Calculated properties

r2SCAN run on In4TeS3 [Fmm2, #42] (remark: doubtful: the cell and its end members may not have kept one structure) finished: InTe–InS mixing energy (I4/mcm endmembers as reference) = 24.50 meV/atom